DFT results

Formula  Symmetry  Case  Method  Result
trigonal Ta2TiC3  P-3m1, No. 164  +1.5% axial strain in the [0001] direction  DFT (PBEsol)  unit cell dimension a 3.104 Å; unit cell dimension c 7.710 Å; density 11.51 g/cm³; mean NN distance 2.199 Å; shortest center-to-vertex distance in the C coordination polyhedron 2.187 Å; maximum first-shell bond length around carbon 2.224 Å
rhombohedral Rb2Mn3PdO6  R3m, No. 160  -  PBE+U  unit cell dimension a 6.372 Å; unit cell dimension c 19.13 Å